Simulation summary

| Crystal | Case | Functional | Remark | Lowest-energy charge state over the entire Si₀.₅Ge₀.₅ bandgap [e] |
|---|---|---|---|---|
| O vacancy with added 2 H near the interface of SiO2 on relaxed Si0.5Ge0.5(001) | at a depth of 0.0 Å in amorphous SiO₂ from interface 1 | HSE | one site in one model; shallow levels aren't counted | 0.00 |